Computed values

According to r2SCAN, PtAl2 (Fm-3m, No. 225) (C1 fluorite lattice, compression ∥ [111], all other σij = 0) (remark: past the first instability in r2SCAN) has a length of the most stretched Al–Al bond at 20% compressive strain of 3.310 angstrom, a length of the most stretched Al–Al bond at 22% compressive strain of 3.360 angstrom and a length of the most stretched Al–Al bond at 24% compressive strain of 3.427 angstrom.

At the r2SCAN level, Al3Sc (Pm-3m, No. 221) (L1₂ structure, superimposed hydrostatic tension of 2 GPa, (111)[11-2] shear, other stresses relaxed, stress and strain relative to the dilated cell) shows a separation of the neighboring aluminum atoms pulled apart most when sheared to 0% strain of 2.908 angstrom, a separation of the neighboring aluminum atoms pulled apart most when sheared to 1.4% strain of 2.928 angstrom, a separation of the neighboring aluminum atoms pulled apart most when sheared to 3.5% strain of 2.959 angstrom, a separation of the neighboring aluminum atoms pulled apart most when sheared to 7% strain of 3.015 angstrom, a separation of the neighboring aluminum atoms pulled apart most when sheared to 10.5% strain of 3.080 angstrom and a separation of the neighboring aluminum atoms pulled apart most when sheared to 12.2% strain of 3.116 angstrom.